Computed values

CeCuBr₆ (space group C2/m) by DFT-HSE06 → calculated band gap 1.86 eV
Cs2NaTiF6 (space group C2/m) by DFT-HSE06 → calculated band gap 3.24 eV